DFT results

Ge on Al's site next to interstitial O in alpha-Al2O3 (R-3c) (charge 0, spin 1/2, about C1 symmetry, nucleus: O with 1 Ge at 1.84 Å, 1 O at 1.85 Å and 2 Al at 1.90 to 2.02 Å, part of the defect, 1.85 Å from the atom with the most spin) was studied in r2SCAN on HSE06 geometries (remark: this charge is never the stable one), where its quadrupole coupling eQVzz/h of ¹⁷O equals 5.03 MHz and its net spin on the atom (in its Voronoi cell) equals 0.425 electrons.